Simulation summary

hydrogen-terminated Si(001)-2×1 surface, in-plane strain +3.0% (positive = tensile), reaction H* + H* → H2(g) (recombinative desorption) at neighbouring atoms of two dimers in one row (Si-H and Si-H), 2.51 nm² cell by RPBE//r²SCAN+rVV10 (remark: r2SCAN+rVV10 missed its lab check on barriers) → activation energy 2.14 eV, Eb,rev referenced to the adsorbed products 0.05 eV, effective energy barrier including the desorption step (largest climb from any state to any later state) 2.14 eV
(0001) face of alpha-quartz SiO2 bearing 9.7 geminal silanols per square nanometer, etch step (*O)2SiF2 + Cl2(g) → (*O)SiClF2 + *OCl (Cl2 breaking the Si-O back bond), 1.44 nm² cell by r²SCAN+rVV10 (remark: this method missed its lab check on barriers; a lower path may exist) → E(TS) − E(adsorbed reactants) 2.76 eV, transition state energy ETS referenced to the free reactants 2.39 eV, ΔE‡_overall (maximum of Ej − Ei with state j after state i) 2.76 eV